DFT results

* N₃NbTaZr [Imm2], +2.4% biaxial strain in the (001) plane: r²SCAN (remark: doubtful) E_strained − E_unstrained 19.02 meV per atom
* TbTe₂ [P4/nmm], +1.5% biaxial strain in the (001) plane: GGA-PBEsol (remark: doubtful) E_strained − E_unstrained 5.079 meV per atom
* ZrTiSn2S8, sheet, -3% biaxial strain in its plane: GGA-PBE E_strained − E_unstrained 20.53 meV per atom, mean in-plane stress (σ_xx + σ_yy)/2 (negative in compression) -2.795 N/m
* cubic dititanium carbide, +0.5% biaxial strain in the (001) plane: GFN1-xTB (tight binding) E_strained − E_unstrained 0.767 meV per atom, mean in-plane stress σ_∥ (positive = tensile) 1.461 GPa
* GaInO₆Sc₂ [R3], -3% uniaxial strain along [0001]: SevenNet-0 (machine-learned potential) E_strained − E_unstrained 5.598 meV per atom, longitudinal stress in uniaxial tension (+) or compression (−) -4.983 GPa
* HfTiS2Se2, sheet, +1% uniaxial strain along a shortest lattice vector: PET-OMAD-S (machine-learned potential) E_strained − E_unstrained 0.742 meV per atom, uniaxial stress (tension positive) 0.647 N/m
* Al₂CoZr₆ [P6̄2m], +4.5% uniaxial strain along [11-20]: GGA-PBEsol E_strained − E_unstrained 17.46 meV per atom, longitudinal stress in uniaxial tension (+) or compression (−) 6.237 GPa
* Al₂FeLa₃O₉ [P4/mmm], -2% uniaxial strain along [001]: PET-OMat-S (machine-learned potential) E_strained − E_unstrained 3.805 meV per atom, longitudinal stress in uniaxial tension (+) or compression (−) -5.486 GPa